{"formula": "a-SiO2 slab with 4.1 surface OH per nm²", "case": "HfCl4 adsorbed on a full inhibitor layer of butyltrihydroxysilane (bound by Si(nBu)(OH)3 + H* → SiC4H11O2* + H2O; 2.8 per nm²), less one molecule per cell,, 1.45 nm² cell, gas at 10 Pa", "xc": "transition-state theory on rev-vdW-DF2//r²SCAN+rVV10", "remark": "not checked against measurements; one patch of a glass that a learned potential made; the slab has a lower form; with estimated vibrations", "base-10 logarithm of the equilibrium fractional coverage of the intact adsorbate at 250 °C, without reactions": -0.6}